Simulation summary

* ordered Zn0.8Hg0.2Se0.2Te0.8 (No. 1), ε_biax = +1.6% in the (001) plane: HSE06 theoretical band gap 1.44 eV
* GaAl4N2P3 (No. 160): HSE06 theoretical band gap 0.47 eV